Calculated properties

| Formula | Symmetry | Functional | B_0 [GPa] |
|---|---|---|---|
| Ca6BiO8 | Fm-3m | r2SCAN meta-GGA | 100 |